Simulation summary

A (001)-oriented surface of CdAs2 (space group P4_12_12) (10.3 Å thick layer) was studied in HISS, where its computed electronic band gap equals 1.93 eV. Experiment gives bulk CdAs2 (tetragonal, I4122) a band gap of 1.0 eV.

Within HSEsol, a (110)-oriented surface of Mn4V5Ti (space group P4/mmm) (8.1 Å thick layer) is found to have a computed electronic band gap of 0.00 eV.

CaMg2S3 (space group Immm) was studied in DFT-PBEsol, where its computed electronic band gap equals 2.91 eV.

H8N2IBr (space group P4mm) was studied in HSE06+D3, where its computed electronic band gap equals 4.92 eV.

A (001) film of Hf2Ta3 (about 9 Å thick ({433} on the underlying cubic axes), with Sc for the outermost Hf) was studied in hybrid DFT (HSE06), where its computed electronic band gap equals 0.00 eV.

The (11-20) surface of YGaGe (space group P3m1) (8.2 Å film) was studied in hybrid DFT (HSE06), where its computed electronic band gap equals 0.00 eV.

A (100)-oriented surface of CoMo2B2 (space group Immm) (7.9 Å thick layer) was studied in DFT (r2SCAN), where its computed electronic band gap equals 0.00 eV.

Within HSE12s, the (010) surface of Na2Li2NpO5 (space group Cm) (9.0 Å film) is found to have a computed electronic band gap of 3.97 eV.